Computed values

We ran HSE06 on C_i near the SiO2/4H-SiC(1-100) interface (3.9 Å into the 4H-SiC from interface 1, bonded to 1 C + 2 Si at charge +2, bonded to 1 C + 3 Si at charge -2) (remark: one site in one model; this method missed its lab check; includes rebonding) and found that its vertical level above valence band of 4H-SiC (charge 0 to -1) is 3.58 eV, its relaxation energy after the vertical transition (charge 0 to -1) is 1.08 eV, its vertical level above valence band of 4H-SiC (charge -1 to 0) is 1.91 eV, its relaxation energy after the vertical transition (charge -1 to 0) is 0.59 eV and its mass-weighted displacement ΔQ between the charge states (0/-1) is 4.4 amu^½ Å.